We ran LDA on Cr2Zr2C3Si (space group P3m1) and found that its cell volume per atom is 11 Å³ per atom. We ran LDA on hexagonal CW (space group P-6m2) and found that its mean density of states in a window of roughly ±0.2 eV centred on EF is 0.147 states/eV per atom. We ran PBE on Ba2HfZrO6 (space group P4/mmm) and found that its cell volume per atom is 15 Å³ per atom. When monoclinic Ge₃Pt₄Si (space group Pm) (+2% (001) biaxial strain) is calculated with r²SCAN, the lattice parameter along the a axis is 5.861 Å, the unit-cell parameter b is 3.748 Å, the unit-cell edge length c is 5.980 Å, the mass per unit volume is 12.97 g/cm^3, the mean nearest-neighbor separation is 2.466 Å and the minimum first-shell distance around Pt is 2.395 Å. We ran SevenNet-0 (machine-learned potential) on rhombohedral Al₃As₄BiGa₂ (space group R3m) and found that its G_Hill is 23.58 GPa, its E_VRH is 62.05 GPa, its elastic stiffness constant C11 is 90.50 GPa, its elastic stiffness constant C12 is 40.53 GPa, its elastic stiffness constant C13 is 36.05 GPa and its elastic stiffness constant C33 is 97.86 GPa. We ran PBE+U on trigonal LiO₉VW₂ (space group P-3m1) and found that its cell volume per atom is 13 Å³ per atom. When a 2D form of HfSe₄Sn (εxx = +2%, other strain components zero, x ∥ shortest lattice vector) is calculated with PBE, the work function is 6.0 eV. When hexagonal Ir₂Si (space group P6₃/mmc) (under 20 GPa pressure) is calculated with r²SCAN, the cell volume per atom is 13 Å³ per atom. We ran r²SCAN on monoclinic Au₃CuSn₄ (space group C2/m) (-1% (001) biaxial strain) and found that its lattice parameter along the a axis is 13.02 Å, its unit-cell parameter b is 4.294 Å, its unit-cell edge length c is 7.483 Å, its mass per unit volume is 10.79 g/cm^3, its mean nearest-neighbor separation is 2.717 Å and its minimum first-shell distance around Au is 2.603 Å. When Mg3Sc2N4 (space group C2/c) is calculated with revTPSS, the average electron effective mass is 0.32 m_0. When orthorhombic NbO₄V (space group Pmma) (uniaxially strained by +3% along [010]) is calculated with PBE, the longest V bond length in the first coordination shell is 2.081 Å and the average strain perpendicular to the loading direction is -1.047 %. We ran PBE on hexagonal GePt₂ (space group P6₃/mmc) (same cell size and shape as Co₂Ge) and found that its computed energy band gap is 0.0 eV. We ran PET-MAD-S 1.6 (machine-learned potential) on monoclinic HfMo₂N₃ (space group C2/m) ((010) in-plane biaxial strain of +2.4%, no out-of-plane cell relaxation) and found that its strain energy per atom is 25.56 meV/atom and its half-trace of the in-plane stress tensor (compression negative) is 15.41 GPa. We ran CHGNet 0.3.0 (machine-learned potential) on B2 ClCs (-1.5% (001) biaxial strain) and found that its strain energy per atom is 1.624 meV/atom and its half-trace of the in-plane stress tensor (compression negative) is -0.459 GPa. We ran PBE on hexagonal CuMgO₂ (space group P-6m2) and found that its formation energy is -1.6 eV per atom. We ran GFN1-xTB (tight binding) on monoclinic Mo₃S₆Se₂V (space group Pm) (remark: doubtful: it relaxed to a cell whose proportions differ from the given one's by over 8%) and found that its mean density of states in a window of roughly ±0.4 eV centred on EF is 0.473 states/eV per atom, its G_Hill is 19.38 GPa, its E_VRH is 51.23 GPa and its Voigt-Reuss-Hill Poisson ratio ν_VRH is 0.321.